Computed values

Task: estimate the r2SCAN+rVV10 with HSE06 band edges result for a rhenium substitutional on molybdenum in 3R-molybdenum(IV) selenide (Δμ at the growth limit of lowest defect ΔHf).
Answer: formation energy with Fermi level in mid gap 0.62 eV

Task: estimate the r2SCAN+rVV10 result for the (010) surface of HgSnSe [Cmme] (ending in half a plane of Hg over SnSe).
Answer: outer atoms move out from slab middle (Hg) -0.10 Å

Task: estimate the r2SCAN+rVV10 result for hexagonal barium gold arsenide (BaAuAs) [P63/mmc].
Answer: volume 27.0 Å³ per atom

Task: estimate the r2SCAN result for the (1-12) face of triclinic B4O12Sc3Y [P-1] (top layer 3 O, then O, from the bulk band edges).
Answer: ionization energy 7.27 eV